According to r2SCAN meta-GGA, Ta<sub>6</sub>Nb<sub>3</sub>Pt in P2<sub>1</sub>/m has a calculated band-gap energy (incl. SOC) of 0.00 eV.